Computed values

We ran LDA on LaGa6AlN8 in P-42m and found that its calculated electronic band gap is 0.8 eV. We ran HSE06 on Ba3PbZr2O9 in P-3m1 and found that its volume per atom is 15 Å^3/atom. When CaIn2O4 in Cmcm (+1.5% biaxial strain in the (100) plane) is calculated with BLYP, the elastic strain energy is 5.126 meV atom⁻¹ and the average of the two in-plane principal stresses (tension taken as positive) is 3.889 GPa. We ran r2SCAN+D3(BJ) on CCl2F2 in Fdd2 (at 1.5 GPa) (remark: without LO-TO splitting) and found that its top zone-centre optical mode is 1123 1/cm. When Li3Cl2At in Imm2 is calculated with HISS, the lowest optical phonon frequency at Γ (imaginary shown as negative) is 59.66 1/cm. We ran HSE06 on Sn2SiGe3 in P3m1 and found that its Debye temperature from elastic constants is 321.4 K. When HfZrTiS6 in P3m1 is calculated with rVV10, the length of lattice vector a is 3.614 Å, the unit-cell parameter c is 17.37 Å, the volumetric mass density is 4.309 g/cm^3, the average distance from each atom to its closest neighbor is 2.538 Å, the distance from titanium to the closest atom in its first coordination shell is 2.485 Å and the distance from Ti to its farthest first-shell neighbor is 2.485 Å. When Zr2FePd in P4/mmm is calculated with HSEsol, the electronic density of states near the Fermi level (within about 0.4 eV) is 0.629 states/eV per atom, the spin polarization near the Fermi level is -3.67 % and the maximum atom-resolved spin moment is 2.779 μ_B. When Ca3AlO in Pm-3m is calculated with HSE06, the enthalpy of formation is -1.3 eV per atom. When Zn7S4Te3 in R3m is calculated with LDA (remark: doubtful: the gap is so narrow that the bands may be crossed or inverted), the calculated electronic band gap is 0.0 eV. When SnFBr in P21/m is calculated with LDA, the volume per atom is 24 Å^3/atom. When Ti2CoAl8 in P4/mmm is calculated with MACE-MPA-0 (machine-learned potential), the enthalpy of formation is -0.4 eV per atom. We ran r2SCAN on AuInSn in P42/mmc and found that its phonon-limited basal-plane resistivity at 300 K is 13.09 μΩ-cm, its ρph(300 K) along c is 14.54 μΩ-cm, its dimensionless electron–phonon coupling λel-ph is 0.497 and its conduction-electron mean free path at 300 K is 10.22 nm. We ran mBEEF on CsPbO6I in P312 and found that its effective mass of electrons is 0.56 m_e. We ran r2SCAN+D3(BJ) on calcium zirconate in R-3 (remark: doubtful) and found that its harmonic mean of the directional hole effective masses is 2.491 m_e. We ran HSE06+D3(BJ) on ZrTiPtS6 in P3m1 and found that its enthalpy of formation is -1.3 eV per atom. We ran MACE-MPA-0 (machine-learned potential) on Cd2Y in Fd-3m and found that its longitudinal acoustic velocity (polycrystalline average) is 3.279 km/s, its transverse sound velocity vt of the polycrystalline aggregate is 1.913 km/s and its Debye temperature from elastic constants is 216.2 K. When ScPt2Si2 in I4/mmm is calculated with PBEsol, the electronic density of states near the Fermi level (within about 0.2 eV) is 0.557 states/eV per atom. We ran GFN1-xTB (tight binding) on NbWSSe3 in P3m1 (under 4 GPa) and found that its volume per atom is 17 Å^3/atom. We ran HSE06 on TiCr2Mn in F-43m and found that its lowest optical phonon frequency at Γ (imaginary shown as negative) is 247.8 1/cm. We ran PBEsol on TiRuCu in I4mm and found that its volume per atom is 14 Å^3/atom. We ran r2SCAN+D3(BJ) on CaZnO2 in Pnma and found that its enthalpy of formation is -2.4 eV per atom. We ran MACE-MPA-0+D3(BJ) (machine-learned potential) on LiYS2 in I41/amd and found that its enthalpy of formation is -2.0 eV per atom. We ran HSE06 on Cu5Al3 in Cmmm and found that its electronic density of states near the Fermi level (within about 0.2 eV) is 0.133 states/eV per atom.